{"formula": "monoclinic bismuth diselenide (BiSe2)", "sg": "C2/m", "case": "-0.75% (001) biaxial strain", "xc": "PET-MAD-S 1.6+D3(BJ) (machine-learned potential)", "volume [Å³ per atom]": 27.5}
{"formula": "rhombohedral Ni2AuIn4", "sg": "R-3m", "xc": "GGA-PBEsol", "volume [Å³ per atom]": 19.3}